Simulation summary

Crystal & System & Functional & Al Bader charge (one atom, 3.7 Å from the defect center) [e] & O Bader charge (one atom, 3.8 Å from the defect center) [e] \\
\hline
α-aluminum oxide & H-vacancy pair ($\mathrm{H_{i}}$–$\mathrm{V_{O}}$), q = -1 & r2SCAN meta-GGA & 2.51 & -1.65 \\